Simulation summary

[r2SCAN meta-GGA] an O vacancy with added 2 F near the interface of amorphous HfO2 on amorphous InGaZn4O7, 1.8 Å into the amorphous InGaZn4O7 from interface 1 (remark: one site in one model; shallow levels aren't counted): stable charge across the gap of amorphous InGaZn4O7 = 0.00 e
[TASK] Si on Zn's site near the interface of amorphous Al2O3 on amorphous InGaZn4O7, 2.6 Å into the amorphous InGaZn4O7 from interface 1 (remark: one site in one model; shallow levels aren't counted): stable charge across the gap of amorphous InGaZn4O7 = 2 e